Within r²SCAN, HoMn2Si2 [I4/mmm, No. 139] is found to have a max. spin moment in a sphere (excl. 4f moments) of 2.35 μB. NaNd2OsO6 [P21/c] was studied in r²SCAN, where its max. spin moment in a sphere (excl. 4f moments) equals 1.37 μB, its average spin splitting within 1 eV below the valence band maximum equals 0.014 eV, its mean spin splitting ⟨ΔEs⟩ of the empty bands (lowest 1 eV) equals 0.011 eV and its ΔE (lowest non-altermagnetic order minus lowest altermagnetic order) equals -0.2 meV per magnetic atom. Ba2TmCu4O8 [Cmmm] was studied in r²SCAN, where its max. spin moment in a sphere (excl. 4f moments) equals 0.47 μB. TmFe6Sn6 [P6/mmm] was studied in r²SCAN, where its max. spin moment in a sphere (excl. 4f moments) equals 2.71 μB and its ΔE (lowest non-altermagnetic order minus lowest altermagnetic order) equals -297 meV per magnetic atom. PrCr2Si2C [P4/mmm, No. 123] was studied in r²SCAN, where its max. spin moment in a sphere (excl. 4f moments) equals 1.50 μB and its ΔE (lowest non-altermagnetic order minus lowest altermagnetic order) equals -178 meV per magnetic atom. BaSmFe2O5 [P4/mmm] was studied in r2SCAN+U, where its max. spin moment in a sphere (excl. 4f moments) equals 3.69 μB. Tb7MnBr12 [R-3] was studied in r2SCAN+rVV10, where its max. spin moment in a sphere (excl. 4f moments) equals 2.85 μB. PrCrGe3 [P63/mmc, No. 194] was studied in r²SCAN, where its max. spin moment in a sphere (excl. 4f moments) equals 2.74 μB and its ΔE (lowest non-altermagnetic order minus lowest altermagnetic order) equals -64 meV per magnetic atom.